First-principles data

When AgB (P-3m1) is calculated with LAK, the calculated bandgap is 0.00 eV.
When Ca2LaNbO6 (R3) is calculated with HSE, the calculated bandgap is 5.29 eV.